r2SCAN predicts that wz-Al0.75Sc0.25N with a cation-site Y concentration of 12.5% (zero pressure, one Al30Sc12Y6N48 SQS) (remark: the same calculation in r2SCAN+rVV10 missed its lab check) has an electromechanical coupling factor kt² of 19.3 %.
HSE06 predicts that a Hf monovacancy in hafnon (HfSiO4) (charge -1, spin 1/2, about C1 symmetry, nucleus: Hf with 8 O at 1.97 to 2.36 Å, 2.36 Å from the atom with the most spin) (remark: this charge is never the stable one) has a Voronoi spin population of the atom of -0.008 electrons, a p-projected spin magnetization within the atom's PAW sphere of -0.001 electrons and a Nd↑ − Nd↓ in the atom's PAW sphere of -0.008 electrons.
HISS gives a N interstitial in beta-Ga2O3 (C2/m) (net spin moment: 0 μB for charge +3, 1 μB for charge +2, metastable defect configuration for charge +3) (remark: the same atoms are lower as another defect) an offset ΔQ of the potential energy curve minima for charge states +3 and +2 of 2.90 amu^½ Å and a maximum ionic displacement between the +3 and +2 charge states of 0.18 Å.
HSE06 predicts that V_O defect in the interface region of a-HfO2 on a-InGaZnO4 (z = 6.3 Å into a-InGaZnO4 (z = 0 at interface 1), bonding neighbors: 2 Ga, 1 In, EF = 0 at the a-InGaZnO4 VBM, O2 molecules as chemical potential reference) (remark: one site in one model; includes a wider rearrangement of the stack; not converged with the cell's size; not checked against measurements) has a ΔEf, charge state 0 of 3.65 eV.
LAK on r2SCAN geometries gives an O atom (bonded to 2 In and 2 Zn; 3.34 Å from the defect) at an O vacancy holding one H (charge -1; as H on metal; the missing O was bonded to 2 In and 2 Ga; nearest metals In at 1.5 Å, Zn at 1.7 Å, In at 2.3 Å, Ga at 2.8 Å and Ga at 3.7 Å) in amorphous In-Ga-Zn oxide (In:Ga:Zn = 4:2:3) (remark: such values missed their lab check; a learned potential made the glass; metals trap two of the electrons, and in HSE06 such forms are almost never as stable as charge +1) a nuclear quadrupole coupling constant C_Q of ¹⁷O of -1.53 MHz.
r2SCAN+rVV10 gives wurtzite-structure GaN containing 8.33 at.% beryllium and 8.33 at.% titanium relative to total cations (zero pressure, one Ga40Be4Ti4N48 SQS) a mean net Bader charge of Ga of 1.66 e, a mean net Bader charge of Be of 1.73 e, a mean net Bader charge of Ti of 2.04 e and a mean net Bader charge of N of -1.70 e.
PBEsol gives perovskite CaTiO3 with 2 Ca replaced by La and 2 Ti by Al in a supercell of 8 formula units (one SQS supercell relaxed to zero stress, P1 symmetry, pseudocubic a ≤ b ≤ c) (remark: not checked against measurements; the perovskite cell's tilts and polarity may come from its cation order; the cell is polar, so this may be a frozen ferroelectric's response; includes local shifts around the defects) a P_ion (formal charges) of 5.9 μC cm⁻².
LDA gives tetragonal (P42/nmc) Hf0.5Zr0.5O2 co-doped with Al on 12.5% and Ti on 6.25% of the cation sites, with compensating vacancies on 3.12% of the O sites (zero pressure, one Hf13Zr13Al4Ti2O62 SQS) (remark: not checked against measurements; the tetragonal cell is distorted, and is tetragonal only on average) a mean high-frequency relative permittivity of 5.13.